DFT results

We ran r²SCAN+SOC on orthorhombic BaY3Ru (001) (Pmma, orthorhombic) (19.9 Å thick film) and found that its vacuum work function is 2.8 eV.

When a neutral Ge vacancy (next to 1 Ge and 4 Ru) in La2Ru3RhGe4 (P-4m2) (30-atom cell, from the pure elements) is calculated with r2SCAN meta-GGA, the ΔEf is 4.2 eV.